First-principles data

rubidium superoxide in C2/c, (010) face, t$_{film}$ = 4.5 Å by PBEsol → E$_{surf}$ 0.2 J m⁻²
ZrV$_2$WC$_2$ in Pmma by PBEsol → average volume per atom 12 Å^3/atom